First-principles data

| formula | space group | system | method | result |
|---|---|---|---|---|
| VNa$_2$KO$_4$ | I$\bar{4}$2m, No. 121 | - | PET-OMat-S+D3(BJ) (machine-learned potential) | lowest zone-centre optic mode frequency (negative when imaginary) 125.6 cm⁻¹ |
| InAu$_2$Zr$_3$ | P4/mmm, No. 123 | (101) face, d$_{slab}$ = 12.0 Å | v2-sregTM | electron work function 4.0 eV |